Within LDA, SnInAg10 in C2/m, monoclinic is found to have an electronic density of states near the Fermi level (within about 0.4 eV) of 0.280 states/eV per atom.

Sn4As7N in R3, rhombohedral was studied in HSE, where its calculated E_gap equals 0.0 eV.

Within r2SCAN+D3(BJ), TiCsO6I in P312, trigonal is found to have a calculated E_gap of 2.5 eV.

Within LDA, P2Te3 in C2/m, monoclinic (remark: doubtful: the gap is so narrow that the bands may be inverted) is found to have an orientationally averaged effective hole mass (harmonic average) of 0.091 mₑ.

Within r²SCAN, SrPb2F6 in Immm is found to have an E_form of -3.1 eV/atom.

Within r²SCAN, NiRhIrHf in Pmmm, orthorhombic is found to have an electron-phonon coupling strength λ of 0.314 and a mean free path l_e of conduction electrons at 300 K of 7.252 nm.

Within WC, ZnCuCd2O4 in P-42m, tetragonal (remark: doubtful: it includes the strain energy of another functional's geometry) is found to have an alloy formation enthalpy from the P-43m parent compounds Cd3ZnO4 and Cu3ZnO4 of 52.76 meV atom⁻¹.

Within r²SCAN, Ni3ZnY2 in R-3m, rhombohedral is found to have a crystallographic density D_x of 7.277 g/cc, a mean nearest-neighbour distance of 2.663 Å, an a-axis lattice constant of 5.225 Å, a cell parameter along the c axis of 12.14 Å and an average nearest-neighbor distance at the 6-coordinate Zn site of 2.524 Å.

K2BaPtO4 in I-4m2 was studied in HSE, where its E_form equals -1.4 eV/atom.

Pd3NiCo4Si4 in I-42m, tetragonal was studied in HSE12, where its total magnetic moment per atom equals 0.5 Bohr magnetons per atom.

MoTi3C3N in R3m, rhombohedral was studied in r2SCAN+SOC (remark: doubtful: it includes the strain energy of another functional's geometry), where its E_form equals -1.0 eV/atom.

NaCa2PO in P4/mmm was studied in r2SCAN+D3(BJ), where its electron band mass equals 0.28 mₑ.

Ir5Mo in Cmmm, orthorhombic (at 12 GPa) was studied in HSE, where its electronic density of states near the Fermi level (within about 0.2 eV) equals 0.481 states/eV per atom.

Sn3Si7 in I-4m2, tetragonal (at 1.5 GPa) was studied in HISS, where its atomic volume equals 23 Å³ per atom.

Within GGA-PBEsol, TiHf3C4 in Cmmm, orthorhombic is found to have a bulk modulus B of 250 GPa.

Sc2BiLaO6 in Imm2, orthorhombic was studied in optB88-vdW, where its E_form equals -3.3 eV/atom.

Within r²SCAN, PdAuYLa in F-43m, cubic (lattice parameters set to LaYIrPd values) is found to have a mean nearest-neighbour distance of 3.066 Å and an average nearest-neighbor distance at the 8-coordinate Au site of 3.066 Å.

Within GGA-PBEsol, V4AgCuC2 in P-6m2 is found to have an electronic density of states near the Fermi level (within about 0.2 eV) of 0.698 states/eV per atom, a G_VRH of 79.49 GPa, a polycrystalline Young's modulus (Hill) of 208.4 GPa, an elastic stiffness c11 of 331.9 GPa, an elastic stiffness c12 of 123.0 GPa and an elastic stiffness c13 of 114.7 GPa.

Within HSE, Na2CaSiSTe3 in Cm, monoclinic (lattice parameters set to CaAg2SiSTe3 values) is found to have a calculated min. direct gap of 2.712 eV.

Zn3Hg2STe4 in R3m, rhombohedral was studied in PET-MAD-S 1.6 (machine-learned potential), where its E_form equals -0.4 eV/atom.

Ag2SnSTe2 in Cmc21 was studied in PET-OMat-S (machine-learned potential), where its bulk modulus B equals 39 GPa.

Within PET-OMat-S (machine-learned potential), Ag2Ta in Cmcm, orthorhombic is found to have an E_form of 0.4 eV/atom.

Within HSE, cesium ozonide (CsO3) in P21, monoclinic is found to have an E_form of -0.4 eV/atom.

Ag2SiSe3 in P21/c, monoclinic was studied in r²SCAN, where its E_form equals -0.3 eV/atom.